Simulation summary

Calculations on Hf9S [No. 187] (compare: mixture) with PBE yield a V_atom (PBE) of 21.71 Å³ per atom and a GGA-PBE formation energy E_form of -0.284 eV atom⁻¹.

With PBE, we obtain for FeNaO6Pd2 [No. 12] (compare: mixture) a V_atom (PBE) of 13.23 Å³ per atom, a GGA-PBE formation energy E_form of -0.821 eV atom⁻¹ and a highest PBE-calculated magnetic moment on any atom of 1.20 μB.

With PBE, we obtain for BiClO2Zn [No. 99] (compare: mixture) a V_atom (PBE) of 18.60 Å³ per atom and a GGA-PBE formation energy E_form of -1.309 eV atom⁻¹.

Calculations on Fe4Li2S7 [No. 1] (compare: mixture) with PBE yield a V_atom (PBE) of 20.27 Å³ per atom, a GGA-PBE formation energy E_form of -0.536 eV atom⁻¹ and a highest PBE-calculated magnetic moment on any atom of 2.99 μB.